Computed values

alpha-cristobalite SiO2 (101) surface carrying 4.9 × 10¹⁴ single silanols/cm², band of the O-H stretch of hydrogen-bonded OH bonded to Si (the lower in wavenumber of 2 such; one mode per cell) at the reacting site after the step O-H* + SiMe3(OMe) → O-SiMe2(OMe)* + CH4, 1.6 nm² surface cell; GGA-PBEsol (remark: not checked against measurements; the product may have lower forms); surface-normal component of the infrared intensity per cell: 250 km/mol